DFT results

formula & space group & theory & result \\
\hline
WCoB & No. 62 & r²SCAN & W 5d partial density of states at the Fermi level per eV per W atom 0.21; Co 3d partial density of states at the Fermi level per eV per Co atom 0.33; B 2p partial density of states at the Fermi level per eV per B atom 0.033 \\
BaSr₂Si₃O₉ & No. 2 & r²SCAN & elastic constant C45 -0.6 GPa; elastic constant C46 -5.7 GPa; elastic constant C56 -3.5 GPa \\
Li₂EuSi & No. 59 & r²SCAN & magnetisation μ0M 0.94 T; spin polarization at EF 92 % \\
cobalt triphosphide skutterudite & - & r²SCAN & ε2^inter(0.5 eV) 0.03; ε2^inter(0.75 eV) 0.05; ε2^inter(1 eV) 0.40; ε2^inter(1.25 eV) 0.65; ε2^inter(1.5 eV) 0.85; ε2^inter(2 eV) 4.6 \\
Ba₃Np₂O₇ & No. 139 & r²SCAN & E_f -3.30 eV per atom \\
Ti3TaMn & C2/m & r²SCAN & principal component of the electric field gradient at the tantalum site 4.61 ×10²¹ V/m²; asymmetry parameter η of the Ta EFG tensor 0.32; Ta quadrupolar coupling constant CQ (absolute value) 353 MHz; highest NQR transition frequency for Ta 74.9 MHz; principal component of the electric field gradient at the manganese site 2.36 ×10²¹ V/m²; asymmetry parameter η of the Mn EFG tensor 0.36 \\
Hf₂Zn₃Al & No. 194 & r²SCAN & magnitude of the spin contribution to the hafnium magnetic moment in the presence of SOC 0.45 Bohr magnetons; total spin magnetization with SOC 1.53 μB per formula unit \\
Ba₃GeO₅ & No. 160 & r²SCAN & splitting of the top two valence bands 0.03 eV \\
Ba₈PdPt₃ & No. 166 & r2SCAN+rVV10 & volume per atom 44.5 Å3/atom \\
Y₄CuS₂ & No. 63 & r²SCAN & hyperbolic bandwidth 0.00 eV; interband ε2 averaged over 800–2500 nm 26 \\
In₃AsSe₆ & No. 2 & r2SCAN+rVV10 & hole effective mass along a direction 34° from [10−1] 0.38 m_e; hole effective mass along a direction 22° from [101] 0.68 m_e; mh* (3° from b*) 7.5 m_e \\
Ba₂RhInN & No. 123 & r2SCAN+rVV10 & avg. Bader vol. (Ba) 27.2 Å3; avg. Bader vol. (Rh) 26.3 Å3; avg. Bader vol. (In) 37.7 Å3; avg. Bader vol. (N) 13.7 Å3 \\
MgZr₆Sb₂ & No. 189 & r²SCAN & ħω_p 2.51 eV; rms Fermi velocity ⟨v_F²⟩^(1/2) 2.96 ×10⁵ m/s; interconnect figure of merit ρλ 23.8 ×10⁻¹⁶ Ω m²; ωp,min 1.88 eV; largest principal plasma frequency 3.44 eV; resistivity scaling figure of merit ρλ for the best axis 13.1 ×10⁻¹⁶ Ω m² \\
Cs₂RbFeCl₆ & No. 225 & r2SCAN+U+rVV10 & principal component of the electric field gradient at the chlorine site 9.47 ×10²¹ V/m²; asymmetry parameter η of the Cl EFG tensor 0.00; Cl quadrupolar coupling constant CQ (absolute value) 18.7 MHz; highest NQR transition frequency for Cl 9.35 MHz \\
C₁₆H₂₄O₆ & No. 2 & HSE06 & calculated Eg (direct) 4.57 eV; calculated SOC-corrected band gap 4.32 eV \\
V₃BrCl₇ & No. 8 & HSE06 & calculated energy band gap 1.07 eV \\
LiHgI & No. 63 & r2SCAN+rVV10 shifted to the HSE06 gap & long-wavelength refractive index 2.17; ε∞ 4.73; index of refraction n for 589 nm light 2.35; long-wavelength birefringence 0.464; birefringence Δn at 589 nm 0.650; direct absorption edge (α = 1 μm⁻¹) 3.28 eV \\
GdBiI₆ & No. 5 & r2SCAN+rVV10 & minimum gadolinium–iodine bond distance d_min 3.05 Å; minimum bismuth–iodine bond distance d_min 3.08 Å \\
LaCrGa₅ & No. 123 & r²SCAN & average Bader charge of La 1.28 e; average Bader charge of Cr 0.41 e; average Bader charge of Ga -0.34 e \\
AgGaP₂Se₆ & No. 163 & r2SCAN+rVV10 & average Bader charge of Ag 0.38 e; average Bader charge of Ga 1.10 e; average Bader charge of P 0.39 e; average Bader charge of Se -0.38 e \\
YbCu₂ & No. 194 & r²SCAN & C_abs/V of a small sphere in water (400–700 nm) 21 μm²/μm³; C_abs/V of a small sphere in water (700–1350 nm) 4.1 μm²/μm³ \\
TiTaNb & No. 156 & r²SCAN & minimum tantalum–niobium bond distance d_min 2.79 Å; minimum titanium–niobium bond distance d_min 2.84 Å \\
C16H14ClNO & P21 & r2SCAN+rVV10 & minimum carbon–hydrogen bond distance d_min 1.08 Å; NN C–C separation 1.39 Å; minimum carbon–nitrogen bond distance d_min 1.44 Å; minimum oxygen–nitrogen bond distance d_min 1.44 Å; minimum carbon–chlorine bond distance d_min 1.75 Å \\
YbCoO3 & Pnma & r2SCAN+U shifted to the HSE06 gap & direct absorption edge (α = 1 μm⁻¹) 3.17 eV; calculated absorption onset relative to the band gap 0.03 eV; direct absorption edge (α = 10 μm⁻¹) 3.29 eV; direct-transition absorption coefficient α(589 nm) 0.00 per μm; theoretical maximum power conversion efficiency of a 0.5 μm thick solar cell from direct absorption 2.9 % \\